Calculated properties

[DFT (LDA)] Hf₂ZrPb₃ (Cmmm): electronic DOS in a window of about ±0.2 eV centered on the Fermi energy = 0.452 states/eV per atom
[N12] LaAu₄Zn (F4̄3m), constrained to the LaPt₄Zn lattice: electronic DOS in a window of about ±0.2 eV centered on the Fermi energy = 0.508 states/eV per atom
[MS0] AuB (P3̄m1), constrained to the PtB lattice: electronic DOS in a window of about ±0.2 eV centered on the Fermi energy = 0.449 states/eV per atom, Fermi velocity averaged over the Fermi surface = 6.514 10⁵ m/s
[r2SCAN+SOC] L12 ZnPt3 (Pm-3m), on the lattice of CoPt3 (remark: doubtful): electronic DOS in a window of about ±0.2 eV centered on the Fermi energy = 0.858 states/eV per atom
[DFT-HSE06] BaSrIn₂ (P4/mmm): electronic DOS in a window of about ±0.2 eV centered on the Fermi energy = 0.445 states/eV per atom, Fermi velocity averaged over the Fermi surface = 7.532 10⁵ m/s
[HISS] CuAuAg₄ (C2/m): electronic DOS in a window of about ±0.2 eV centered on the Fermi energy = 0.214 states/eV per atom
[MS-B86bl] HfSb₂ (I4/mcm): electronic DOS in a window of about ±0.2 eV centered on the Fermi energy = 0.244 states/eV per atom
[r2SCAN-L] HfIr (P4/mmm): electronic DOS in a window of about ±0.2 eV centered on the Fermi energy = 0.767 states/eV per atom, Fermi velocity averaged over the Fermi surface = 4.779 10⁵ m/s
[DFT-HSE06] CaLa2CuAl3Ge2 (Amm2): electronic DOS in a window of about ±0.2 eV centered on the Fermi energy = 0.383 states/eV per atom
[AM05] fluorite-type CoSi₂ (Fm3̄m), +2% isotropic strain within the (001) plane: electronic DOS in a window of about ±0.2 eV centered on the Fermi energy = 0.350 states/eV per atom, Fermi velocity averaged over the Fermi surface = 7.291 10⁵ m/s, directionally averaged bare plasma frequency = 6.367 eV, ab-plane unscreened plasma frequency = 6.471 eV, intraband plasma frequency ωp (E ∥ c) = 6.154 eV, orientation-averaged ρλ product = 9.320 10⁻¹⁶ Ω m²; vs measured: unstrained CoSi2 (Fm-3m): plasma energy = 5.8 eV (optical)
[DFT-HSE06] Ti2PtAu (P4/mmm), on the lattice of Ti2PtPd: electronic DOS in a window of about ±0.2 eV centered on the Fermi energy = 0.527 states/eV per atom, spin polarization around the Fermi energy = 20.81 %, maximum site-projected spin moment = 0.792 μB
[AM05] ZnSnBi₂ (R3m): electronic DOS in a window of about ±0.2 eV centered on the Fermi energy = 0.166 states/eV per atom, Fermi velocity averaged over the Fermi surface = 5.948 10⁵ m/s
[DFT-PBEsol] LaPtAl₃ (I4mm), constrained to the SrPtAl₃ lattice: electronic DOS in a window of about ±0.2 eV centered on the Fermi energy = 0.530 states/eV per atom, directionally averaged bare plasma frequency = 4.218 eV, ab-plane unscreened plasma frequency = 4.416 eV, intraband plasma frequency ωp (E ∥ c) = 3.793 eV, orientation-averaged ρλ product = 14.96 10⁻¹⁶ Ω m², ρλ perpendicular to the c-axis = 14.03 10⁻¹⁶ Ω m²
[PBEsol+SOC] MgY₂Ag (Fm3̄m): electronic DOS in a window of about ±0.2 eV centered on the Fermi energy = 1.204 states/eV per atom, Fermi velocity averaged over the Fermi surface = 2.439 10⁵ m/s
[r2SCAN+SOC] Nb₃TiCN₃ (P4mm): electronic DOS in a window of about ±0.2 eV centered on the Fermi energy = 0.435 states/eV per atom
[DFT (LDA)] TaZrMn₄ (F4̄3m), constrained to the HfZrMn₄ lattice: electronic DOS in a window of about ±0.2 eV centered on the Fermi energy = 1.467 states/eV per atom, spin polarization around the Fermi energy = 6.17 %, maximum site-projected spin moment = 0.626 μB
[vdW-DF3-opt1] BaSrPdGa (R3m): electronic DOS in a window of about ±0.2 eV centered on the Fermi energy = 1.005 states/eV per atom, Fermi velocity averaged over the Fermi surface = 3.117 10⁵ m/s
[vdW-DF3-opt2] NbW₂Ir₃ (P4/mmm): electronic DOS in a window of about ±0.2 eV centered on the Fermi energy = 0.628 states/eV per atom
[rev-vdW-DF2] BaZrTe₃ (Cmmm): electronic DOS in a window of about ±0.2 eV centered on the Fermi energy = 0.149 states/eV per atom
[DFT-PBEsol] BaHfSb₂ (R3̄m): electronic DOS in a window of about ±0.2 eV centered on the Fermi energy = 0.234 states/eV per atom, Fermi velocity averaged over the Fermi surface = 6.126 10⁵ m/s, G_Hill = 27.37 GPa, E_Hill = 70.42 GPa, elastic stiffness coefficient c11 = 86.19 GPa, elastic stiffness coefficient c12 = 27.68 GPa
[DFT-PBEsol] V₃Fe₅ (R32), constrained to the Mn₃Fe₅ lattice: electronic DOS in a window of about ±0.2 eV centered on the Fermi energy = 1.136 states/eV per atom
[DFT-r2SCAN] Cu₃BiS₄ (I4̄2m): electronic DOS in a window of about ±0.2 eV centered on the Fermi energy = 0.610 states/eV per atom
[r2SCAN+SOC] YPb₂ (Cmcm), +1.5% isotropic strain within the (100) plane (remark: doubtful): electronic DOS in a window of about ±0.2 eV centered on the Fermi energy = 0.498 states/eV per atom
[HSE06+D3(BJ)] PtNbSe₄ (P2/m), constrained to the ZrNbSe₄ lattice: electronic DOS in a window of about ±0.2 eV centered on the Fermi energy = 0.419 states/eV per atom
[DFT-HSE06] In5Sn (Cmmm): electronic DOS in a window of about ±0.2 eV centered on the Fermi energy = 0.414 states/eV per atom
[DFT (LDA)] YB₂C₂ (P4/mbm), constrained to the LaB₂C₂ lattice: electronic DOS in a window of about ±0.2 eV centered on the Fermi energy = 0.212 states/eV per atom
[r2SCAN+SOC] Y₄CS₂ (Cmmm): electronic DOS in a window of about ±0.2 eV centered on the Fermi energy = 0.454 states/eV per atom
[DFT-r2SCAN] InAl₂AsBi₂ (P3m1), constrained to the InAl₂AsSb₂ lattice: electronic DOS in a window of about ±0.2 eV centered on the Fermi energy = 0.049 states/eV per atom
[AM05] CsIn₂ (Imma): electronic DOS in a window of about ±0.2 eV centered on the Fermi energy = 0.805 states/eV per atom
[r2SCAN+rVV10] V2Mn (I4/mmm), -0.5% biaxial strain in the (110) plane: electronic DOS in a window of about ±0.2 eV centered on the Fermi energy = 0.461 states/eV per atom, Fermi velocity averaged over the Fermi surface = 5.199 10⁵ m/s, E_strained − E_unstrained = 0.695 meV/atom, average in-plane stress (tensile positive) = -1.893 GPa
[DFT-r2SCAN] ZrPtPdZn (Imm2), constrained to the ZrPtNiZn lattice: electronic DOS in a window of about ±0.2 eV centered on the Fermi energy = 0.528 states/eV per atom, Fermi velocity averaged over the Fermi surface = 5.116 10⁵ m/s
[DFT-r2SCAN] ZrTiPd (I4mm): electronic DOS in a window of about ±0.2 eV centered on the Fermi energy = 0.824 states/eV per atom, Fermi velocity averaged over the Fermi surface = 3.190 10⁵ m/s, directionally averaged bare plasma frequency = 4.040 eV, ab-plane unscreened plasma frequency = 4.199 eV, intraband plasma frequency ωp (E ∥ c) = 3.704 eV, orientation-averaged ρλ product = 12.63 10⁻¹⁶ Ω m²